DFT results

## BeSc2SiN4 [I-42m]
MS1 results
average electron effective mass: 0.51 mₑ

## MgCePt2P2 [P-3m1]
LDA results
density of states within about 0.2 eV of the Fermi energy: 1.337 states/eV per atom